First-principles data

According to r2SCAN, YMo (C2/m) has a crystallographic density Dx of 6.30 g/cm^3, a decomposition energy ΔEd (compound minus competing phases) of 97 meV per atom, a crystal binding energy relative to isolated atoms of 4.78 eV atom⁻¹ and a D(EF) of 0.81 per eV per atom.
At the PBEsol level, Co3Cu5 (R-3m) (remark: the magnetic order is undecided) shows a magnetic moment of 0.20 μB per atom.